Simulation summary

compound & system & theory & remark & transition level above valence band of amorphous La2O3 (0/-1) [eV] \\
\hline
extra O atom at an interstitial site near the amorphous La2O3/amorphous SiO2 interface & 4.8 Å into the amorphous SiO2 from interface 2, bonded to 1 O + 1 Si at charge 0, bonded to 2 Si at charge -2 & HISS & one site in one model; a metastable level in HSE06; the same calculation in HSE06 missed its lab check & 2.10 \\